According to DFT-r2SCAN, Zr substituting for Hf at the (110) twin boundary in monoclinic HfO2 (substituting for Hf 1.8 Å from the boundary plane, charge 0, one solute atom per 1.15 nm²) (remark: not checked against measurements) has a ΔE_seg from a substitutional site in bulk HfO₂ (negative = attractive) of -0.02 eV.